DFT results

formula	space group	system	theory	remark	result
amorphous indium gallium zinc oxide with an atomic ratio of In:Ga:Zn = 1:4:1	-	O atom (bonded to 1 In and 2 Ga; 2.63 Å from the defect) at an O vacancy holding two H (charge +2; as one H on metal and a hydroxyl; the missing O was bonded to 1 In and 2 Ga; nearest metals Ga at 1.6 Å, Ga at 2.0 Å, In at 2.6 Å, Ga at 3.2 Å and Ga at 3.3 Å)	LAK on r2SCAN geometries	such values missed their lab check; a learned potential made the glass	¹⁷O quadrupolar coupling constant C_Q 5.10 MHz
a-HfO2 (6.7 OH/nm²)	-	reaction Hf(NMe2)4 → HfC8H24N4(H)* (in which the surface's O-H bond parts, with what it took from the surface in brackets; Hf(NMe2)4 = tetrakis(dimethylamido)hafnium) at a full inhibitor layer of 1,3-dimethylimidazol-2-ylidene (bound by IMe + H* → C5H9N2*; 0.8 per nm²), 1.19 nm² of surface per supercell	rev-vdW-DF2//r2SCAN+rVV10	not checked against measurements; crowded by its periodic images; one patch of a glass that a learned potential made	activation barrier from the adsorbed state 0.57 eV
Mg-doped anatase TiO2 with 1 Mg substituting for Ti and 1 oxygen vacancy per 8 formula units	-	energetically most favorable arrangement found, no external stress, Cm space group, axes of the anatase parent cell with a ≤ b	LDA	not checked against measurements; the anatase cell is probably only metastable; an anion lies between two sites, so this means little; the cell is polar, so this may be a frozen ferroelectric's response; includes local shifts around the defects	ionic polarization calculated from formal charges 5.0 μC cm⁻²
gaseous MnS2⁻	-	quintet, anion of: manganese disulfide	ωB97X-D3(BJ)	-	mode 1 harmonic frequency (4 modes sorted low to high) 52 1/cm; mode 2 harmonic frequency (4 modes sorted low to high) 96 1/cm; mode 3 harmonic frequency (4 modes sorted low to high) 276 1/cm; mode 4 harmonic frequency (4 modes sorted low to high) 490 1/cm
gas-phase AlH3(AsH3) fragmenting into AlH2(AsH3) and atomic hydrogen	-	-	CCSD(T)//ωB97X-D3(BJ)	not checked against measurements	dissociation energy at 0 K 3.59 eV
gas-phase dissociative electron attachment e⁻ + Al(tBu)Cl2 → Al(tBu)Cl + Cl⁻	-	-	CCSD(T)//ωB97X-D3(BJ)	not checked against measurements	E_th (thermochemical, 0 K) 1.53 eV
amorphous SiO2 with 4.1 OH per nm²	-	reaction CH3O3S* + H2 → MeSO3H + H* at a full inhibitor layer of methanesulfonic acid (bound by MeSO3H + OH* → CH3SO3* + H2O; 3.4 per nm²), 1.45 nm² cell, gas at 10 Pa	transition-state theory on rev-vdW-DF2//r2SCAN+rVV10	r2SCAN+rVV10 missed its lab check on layers' densities and losses; one patch of a glass that a learned potential made; the slab has a lower form	Arrhenius activation energy of the reaction from the adsorbed state at 250 °C 1.73 eV; log10(k/s⁻¹) from the adsorbed state at 250 °C -6.7; lg(k_rev/s⁻¹), T = 250 °C 1.5; Arrhenius activation energy for desorption of the gaseous product at 250 °C 0.58 eV; base-10 logarithm of the product desorption rate constant in s⁻¹ at 250 °C 11.2; log10 of the reaction probability at 250 °C -19.4
wurtzite GaN with 8.33% Zn on the cation sublattice and 8.33% O on the anion sublattice	-	zero stress, one Ga44Zn4N44O4 SQS supercell, coherent switching path through the planar layered-hexagonal structure	PBEsol	-	c-axis spontaneous polarization, half the polarization change on switching 129.4 μC cm⁻²
aqueous cleavage of the B-N bond of B(OH)2-NHBH2 (a cluster model of boron nitride) by HF	-	microsolvated by 3 extra waters, 1 mol/L etchant, associative route	ωB97M-V/C-PCM//B3LYP-D4	this method missed its lab check	maximum Gibbs energy rise from the reactants or any minimum to a later transition state at 25 °C 71.8 kJ mol⁻¹; log10 of the per-bond transition state theory rate in s⁻¹ at 25 °C in 1 M etchant 0.2
OH/NH-covered β-Si3N4(0001), with 6.0 OH nm⁻² and 6.0 NH nm⁻²	-	reaction N-H* + Ru(EtCp)(NC4H4) → N-Ru(EtCp)* + pyrrole (Ru(EtCp)(NC4H4) = (ethylcyclopentadienyl)(pyrrolyl)ruthenium), 1.50 nm² of surface per supercell	HSE06-D3(BJ)//r2SCAN+rVV10	not checked against measurements; other bonds change too; the slab has a lower form	reaction energy with the products still adsorbed, referenced to the separated reactants 0.20 eV; energy of the separated products relative to the separated reactants 1.03 eV; E_des of the gaseous product 0.83 eV
diffusion of H along the fcc Ag Σ5 (310)[001] symmetric tilt GB	-	-	PBEsol	the same calculation in r2SCAN missed its lab check	diffusion activation energy along [001], including any defect formation 0.12 eV; diffusion activation energy along [1-30], including any defect formation 0.16 eV; activation energy difference relative to bulk diffusion, along the easiest direction -0.13 eV; Q_gb,min − Q_bulk + E_seg -0.33 eV
AlN	-	phosphorus on the nitrogen site (P_N), charge +3, spin 1/2, about C1 symmetry, nucleus: P with 1 N at 1.78 Å and 4 Al at 2.22 to 2.51 Å, part of the defect and with the most spin	DD-PBE0 on HSE06 geometries	a lower, rearranged state exists; the isotropic part lacks core polarization	³¹P isotropic hyperfine interaction a_iso 56.1 MHz; dipolar ³¹P hyperfine coupling T (A∥ = A_iso + 2T) 214 MHz
InGaZnO4	P2/m	pair made of aluminum on the gallium site and nitrogen on the oxygen site (Al_Ga–N_O), Ga and Zn ordered in rows, charge +2, C1 but nearly Cs symmetry, local vibrational mode: the highest of 4 found about its light atoms, mainly a stretch of O-N	RPBE at r2SCAN's lattice	its lab check passed, but had no case like this; the defect has a further local mode, which wasn't calculated	ω_harm 955 1/cm
N(CH3)3 adsorbed on RhAl(110) exposing both Al and Rh atoms	-	-	optB88-vdW//rev-vdW-DF2	the same calculation in rev-vdW-DF2 missed its lab check	adsorption energy, with more negative values meaning stronger binding -1.12 eV; formation energy relative to CH4(g), NH3(g) and H2(g) 1.49 eV
short-circuited Pt/BaTiO3/Pt heterostructure (tetragonal P4mm film, all layers (001)-oriented)	-	25 cation planes thick, ending in TiO2, fcc Pt strained to fit the film, abrupt single-domain model	r2SCAN+rVV10	the same calculation in HSE06 missed its lab check; carriers spilled into the film in r2SCAN+rVV10, so barriers and fields reflect a pinned band edge, not the interface	electron Schottky barrier height with polarization pointing away from the interface 0.36 eV; n-type SBH (polarization into the interface) -0.24 eV; hole Schottky barrier height with polarization pointing away from the interface 1.86 eV; depth of the valence-band maximum below the electrode Fermi level (P toward the interface) 2.46 eV
gaseous H2SO4⁺	-	doublet, cation of: sulfuric acid	ωB97X-D3(BJ)	-	shortest S–O bond distance 1.456 Å; longest S–O bond length 1.513 Å; bond length r(O-H) 0.980 Å
reaction C2H4* → 2 CH2* on N-terminated ε-TaN(10-11)	-	-	harmonic transition-state theory on rev-vdW-DF2	this method missed its lab check on barriers	log10(k_f/s⁻¹) at 200 °C -3.0; log10(k_f/s⁻¹) at 300 °C -0.2; log10(k_f/s⁻¹) at 400 °C 1.8; common logarithm of the rate constant of the back reaction in s⁻¹ per site, at 300 °C and unit coverages -3.8; log10 of the reactive sticking probability at 300 °C 0.0
gaseous SiFBrI2	-	name: bromofluorodiiodosilane	binary-encounter-Bethe (BEB) theory on Hartree-Fock orbitals with an ωB97M-V threshold	not checked against measurements	total electron impact ionisation cross-section at 10 eV 0.0323 Å²; total electron impact ionisation cross-section at 12 eV 0.934 Å²; total electron impact ionisation cross-section at 15 eV 3.69 Å²; total electron impact ionisation cross-section at 20 eV 7.84 Å²; total electron impact ionisation cross-section at 30 eV 12.9 Å²; total electron impact ionisation cross-section at 50 eV 16.3 Å²
interstitial O at the asymmetric 53° (12 -10 -2 3)/(-4 -6 10 13) grain boundary in hcp Ru	-	rank 47 among 161 sites, lowest MLIP energy first, solute density 0.77 nm⁻²	RPBE	not checked against measurements	solute segregation energy with respect to the most stable solute site in bulk Ru (negative for attraction) -1.20 eV
Si–Si bond cleavage in the SiGe cluster model SiH(GeH3)(SiH3)-SiH3 by HF2⁻ in aqueous solution	-	plus 3 explicit H2O, etchant conc. 1 M, proceeding directly with no adduct on a path other than the lowest found	LC-ωPBE-D3(BJ)/SMD//B3LYP-D4	this method missed its lab check	maximum Gibbs energy rise from the reactants or any minimum to a later transition state at 25 °C 147.6 kJ mol⁻¹
pseudomorphic Ir on Hf(0001)	-	-	rev-vdW-DF2	the same calculation in r2SCAN+rVV10 missed its lab check on wetting	ΔE_f (ML 1) per atom vs. unstrained bulk metal, negative for wetting -0.41 eV; layer 2 addition energy per atom, relative to the equilibrium bulk metal 1.70 eV; layer 3 addition energy per atom, relative to the equilibrium bulk metal 0.67 eV; change in surface energy on adding the first monolayer, relative to the bulk metal -0.76 J/m²; E_b per atom at 1 ML vs. free atoms (positive = bound) 8.12 eV; energy change per atom on swapping the first monolayer with the substrate's outermost layer -0.40 eV
methylated silica glass (SiCOH) with three Si atoms for every two methyl groups (simulation cell Si27C18O45H54)	-	one HCl molecule, single-cell bottleneck, center-to-nearest-atom distance 2.34 Å in the pristine glass, closest gas–glass approach 1.97 Å between H and H	PBE0-D3(BJ) on r2SCAN+rVV10 geometries	not checked against measurements; the glass is a bond-switching model; one of the path's saddles is unconfirmed, so the barrier may be too low; a lower path may be missing; the top is approximate, as no saddle converged	permeation activation energy E_P (maximum along the most favorable pathway through the glass, measured from the free gas) -0.08 eV; activation energy for diffusion, from the most stable site to the top of the easiest path through the glass 0.34 eV
Si(100)-(2×1), with one H on each dimer atom	-	band of the twist of CH2 bonded to two C (mixed with the twist of CH2 bonded to C and Si; one mode per cell) at the reacting site after the step Si-H* + Si(nPr)Cl3 → Si-Si(nPr)Cl2* + HCl, 1.2 nm² cell	rev-vdW-DF2	the product may have lower forms	harmonic vibrational wavenumber ν̃ 1278 1/cm
clean α-Al2O3(0001)	-	etch step *OH + *OH → *O + H2O(g) (H2O forming from OH and a neighbouring OH; once the site has reacted with 2 HF), periodic surface cell, 1.37 nm² in area	r2SCAN+rVV10	not checked against measurements; other bonds change too; the initial surface may have a lower form	E_rxn to the separated products, best site found 2.20 eV
Mn-doped polar orthorhombic HfO2 (Pca2₁) with Mn on 9.38% of cation sites and charge-compensating vacancies on 4.69% of O sites	-	cell and ions relaxed to zero stress, single Hf29Mn3O61 SQS cell, single-domain state, 1 along the long axis, 3 along P measured from the fluorite phase	PBEsol	not checked against measurements; the polar phase is strongly distorted	film piezoelectric modulus d33,f under substrate clamping, along c 1.44 pm/V
short-circuited RhAl(001)/wz-Al0.67Sc0.33N(0001)/RhAl(001) heterostructure with each electrode terminated by its Rh plane	-	abrupt-interface single-domain slab with 8 cation planes, minority cations forming ordered zigzag chains, film lattice imposed in plane on CsCl-type RhAl	HSE06 band edges on the r2SCAN+rVV10 line-up	this method missed its lab check; the electrode is strained by up to 5.3%	electron Schottky barrier height with polarization pointing away from the interface 2.20 eV; n-type SBH (polarization into the interface) 1.26 eV; hole Schottky barrier height with polarization pointing away from the interface 1.77 eV; depth of the valence-band maximum below the electrode Fermi level (P toward the interface) 2.70 eV
splitting of the Si–Si linkage in SiH2(SiH3)-SiH3 (a molecular model of silicon) by the combined action of HF and H3O⁺ in water	-	3 extra explicit H2O, [preassociated etchant] = 1 M, direct route, no adduct	ωB97M-V/SMD//B3LYP-D4	this method missed its lab check	ΔE_el(separated reactants → reactant complex) -19.2 kJ mol⁻¹; electronic energy of the transition state relative to the separated reactants (Si-F forms, Si-Si breaks and 3 H transfers) 77.7 kJ/mol; relative electronic energy of the product complex (separated reactants set to zero) -98.2 kJ mol⁻¹
Mo	Im-3m	one-dimensional strain normal to (100), laterally clamped	r²SCAN	past the first instability in r2SCAN	interatomic distance for the most elongated Mo–Mo neighbor pair under 30% tensile strain 4.097 Å; interatomic distance for the most elongated Mo–Mo neighbor pair under 33% tensile strain 4.191 Å
Cl-atom loss on electron ionization of gaseous ZrCl2(OH)2 (products: ZrCl(OH)2⁺ + Cl + 2 e⁻)	-	-	r2SCAN-D4//ωB97X-D3(BJ)	not checked against measurements	E_th (thermochemical, 0 K) 11.91 eV
SiC on the Al-terminated (110) surface of Al3Ta	-	-	rev-vdW-DF2	-	Bader charge on the adsorbate (net) -2.46 e; ΔΦ_ads at an area of 1.4 nm² per adsorbate 0.37 eV; highest adsorbate normal-mode frequency (harmonic approximation) 809 1/cm
COOH* → CO* + OH* on Ni-terminated δ-Ni2Si(100) (lattice parameters b < a < c)	-	-	rev-vdW-DF2	not checked against measurements	ΔE_rxn (species adsorbed separately) -0.98 eV
TiB2	P6/mmm	neutral boron vacancy (V_B), Δμ_B = 0 relative to the pure element	r²SCAN	not checked against measurements	defect formation energy 3.24 eV